Calculated properties

crystal, symmetry, system, method, remark, surface energy γ [J m⁻²]
GeSe, Pca21, (100) surface, r2SCAN+D4, -, 0.19
ScZr2N3, "P63mc, No. 186", (10-10)-oriented surface, r2SCAN, -, 1.98
Mg2In12Sn10PTe23, "Imm2, No. 44", (101)-oriented surface, r2SCAN+rVV10, -, 0.42
double perovskite Ca2AlTaO6, -, (001)-oriented surface, r2SCAN, -, 1.47
K3AlO3, "C2/m, No. 12", (110)-oriented surface, r2SCAN, -, 0.50
Hf2Pt2SnGe, "I-42d, No. 122", (001)-oriented surface, r2SCAN+rVV10, -, 2.26
CaSnTeSe, P4/mmm, (110) surface, r2SCAN+rVV10, -, 0.39
Cs2Au, "P63/mmc, No. 194", (11-21)-oriented surface, r2SCAN+rVV10, -, 0.06
Ag2CdO(CO3), "Pmma, No. 51", (110)-oriented surface, r2SCAN+rVV10, perhaps lowered by a distortion, 0.71
Ti4Mo3Co, R-3m, (0001) surface, r2SCAN, -, 2.34
LaZnPO, "P4/nmm, No. 129", (103)-oriented surface, r2SCAN+rVV10, may be polar, 1.13
Cd2Be3Se5, C2, (10-2) surface, r2SCAN+rVV10, -, 0.56
Mo6Ni16Si7, "Fm-3m, No. 225", "(100)-oriented surface, NSP calculation", r2SCAN, -, 2.47
LiLu2CuSe4, "P21/c, No. 14", (010)-oriented surface, r2SCAN, -, 0.42
HfTi2Mo3C6, "P6322, No. 182", (11-21)-oriented surface, r2SCAN, -, 2.90
VNiRh, "Imm2, No. 44", (015)-oriented surface, r2SCAN, -, 2.54